## Cu₂ZrS₃ (100) (C2/m), 9.1 Å thin film
r²SCAN+D3(BJ)-ATM results
electron affinity (EA): 4.1 eV

## SrAuAs (I41md), (110) surface, 7.7 Å film
hybrid DFT (HSE06) results
electron affinity (EA): 3.3 eV

## silicon monotelluride (C2), free-standing 2D crystal, 1L
r²SCAN+rVV10 results
electron affinity (EA): 3.6 eV

## SrTiF6 (R-3m), (11-20) surface, 7.2 Å film
DFT (r2SCAN) results
electron affinity (EA): 4.6 eV

## MnBiSe₂Br (010) (Pnma), 8.0 Å thin film
DFT (PBEsol) results
remark: not the ground state
electron affinity (EA): 4.3 eV

## barium calcium tungstate (010) (C2/m), 5.9 Å thin film
DFT (r2SCAN) results
electron affinity (EA): 1.9 eV

## Bi₂OSF₂ (110) (Pmc2₁), 10.3 Å thin film
vdW-DF3-opt2 results
electron affinity (EA): 4.4 eV

## Bi₂SSeI₂, free-standing 2D crystal
DFT (PBEsol) results
remark: doubtful
electron affinity (EA): 4.4 eV

## Bi₂S₂Se, free-standing 2D crystal
HISS results
electron affinity (EA): 5.3 eV

## LiAgC2 (P-6m2), (11-20) surface, 7.5 Å film
DFT-LDA results
electron affinity (EA): 6.0 eV

## CsVCl6 (C2/m), (010) surface, 13.8 Å film
HSE03 results
electron affinity (EA): 6.1 eV

## CdCl2-type cobalt chloride (R3̄m), free-standing 2D crystal, 3-layer
r²SCAN+SOC results
electron affinity (EA): 5.4 eV